DFT results

According to r2SCAN, a Ga atom (neighbours O at 1.80, 1.86 and 1.88 Å; H at 1.65 Å; nearest metal Zn at 2.99 Å; 1.65 Å from the defect) at an O vacancy holding one H (charge +1; as H on metal; the missing O was bonded to 2 Ga and 1 Zn; nearest metals Ga at 1.7 Å, Ga at 1.8 Å, Zn at 3.4 Å, Ga at 3.9 Å and In at 3.9 Å) in a-InGaZnO4 (low density, 5.24 g/cc) (remark: such values missed their lab check; a learned potential made the glass) has a quadrupole interaction constant C_Q of the ⁷¹Ga nucleus of 13.9 MHz and a quadrupole asymmetry parameter η of 0.72.